Calculated properties

AuLiCuPSe₄ [I4̄]
functional: r2SCAN meta-GGA
remark: doubtful: the cell and its end members may not have kept one structure
enthalpy of mixing ΔH_mix from the I4̄2m end members AuCu₂PSe₄ and AuLi₂PSe₄: -0.384 meV per atom